First-principles data

compound	space group	system	method	density of states N(E) averaged over approximately E_F ± 0.4 eV [states/eV per atom]
tetragonal Mg2Au2Ag	P4/mbm	point defect Li_Ag, 1 in 8	DFT-PBEsol	0.304
hexagonal ZrPtGe	P63mc	point defect Sn_Ge, 1 in 12	DFT-HSE06	0.205